Calculated properties

| formula | case | theory | remark | result |
|---|---|---|---|---|
| the gas-phase ligand exchange RuHCl3 + AlH3 → RuH2Cl2 + AlH2Cl | - | r2SCAN-D4//ωB97X-D3(BJ) | not checked against measurements; a ground state's spin is unsure | enthalpy change from reactants to products at 298 K -159.3 kJ mol⁻¹ |
| the gas-phase ligand exchange RhCl3 + Al(N(CH3)2)3 → Rh(N(CH3)2)Cl2 + Al(N(CH3)2)2Cl | - | r2SCAN-D4//ωB97X-D3(BJ) | not checked against measurements; a ground state's spin is unsure | enthalpy change from reactants to products at 298 K -146.1 kJ mol⁻¹ |
| gas-phase reaction Pt(acac)2 + SiCl4 → Pt(acac)Cl + SiCl3OC(CH3)(CHC(CH3)(O)) | acac: acetylacetonate | PW6B95-D3(BJ)//ωB97X-D3(BJ) | not checked against measurements | enthalpy change from reactants to products at 298 K 127.2 kJ mol⁻¹ |
| gas-phase silylation Mo((CH3)3CN)2Cl2 + Si2H6 → Mo((CH3)3CN)2(SiH3)Cl + SiH3Cl | - | ωB97M-V//ωB97X-D3(BJ) | not checked against measurements | enthalpy change from reactants to products at 298 K -1.7 kJ mol⁻¹; free enthalpy of reaction Δ_rG at 100 °C and 1 bar -3.3 kJ mol⁻¹; free enthalpy of reaction Δ_rG at 200 °C and 1 bar -3.5 kJ mol⁻¹; free enthalpy of reaction Δ_rG at 300 °C and 1 bar -3.6 kJ mol⁻¹; free enthalpy of reaction Δ_rG at 400 °C and 1 bar -3.5 kJ mol⁻¹ |
| gas-phase reaction WOF4 + (CH3)3CNH2 → WO((CH3)3CNH)F3 + HF | - | r2SCAN-D4//ωB97X-D3(BJ) | the same calculation in ωB97M-V missed its lab check on transition metals' reaction enthalpies | enthalpy change from reactants to products at 298 K 31.3 kJ mol⁻¹ |
| gas-phase ligand exchange CoCl2 + SiH3N(CH3)2 → Co(N(CH3)2)Cl + SiH3Cl | - | r2SCAN-D4//ωB97X-D3(BJ) | not checked against measurements | enthalpy change from reactants to products at 298 K 23.0 kJ mol⁻¹ |
| ligand redistribution SiH2(OCH3)2(g) + AlH3(g) → SiH3OCH3(g) + AlH2(CH3O)(g) | - | ωB97M-V//ωB97X-D3(BJ) | not checked against measurements | enthalpy change from reactants to products at 298 K -23.1 kJ mol⁻¹; free enthalpy of reaction Δ_rG at 100 °C and 1 bar -32.9 kJ mol⁻¹; free enthalpy of reaction Δ_rG at 200 °C and 1 bar -36.1 kJ mol⁻¹; free enthalpy of reaction Δ_rG at 300 °C and 1 bar -39.5 kJ mol⁻¹; free enthalpy of reaction Δ_rG at 400 °C and 1 bar -42.9 kJ mol⁻¹ |
| ligand redistribution RhCl(CO)2(g) + SiF4(g) → RhF(CO)2(g) + SiClF3(g) | - | PW6B95-D3(BJ)//ωB97X-D3(BJ) | not checked against measurements | enthalpy change from reactants to products at 298 K 120.0 kJ mol⁻¹ |